crystal  theory  remark  ΔE_elec of reaction [eV]  reaction Gibbs energy at 200 °C with all gaseous species at partial pressures of 1 bar [eV]  reaction Gibbs energy at 300 °C with all gaseous species at partial pressures of 1 bar [eV]  reaction Gibbs energy at 400 °C with all gaseous species at partial pressures of 1 bar [eV]
reaction NiCp2(g) + H2(g) → Ni(s) + 2 CpH(g)  optB88-vdW//rev-vdW-DF2  this method missed its lab check, putting depositions too far uphill  -0.92  -0.90  -0.93  -0.94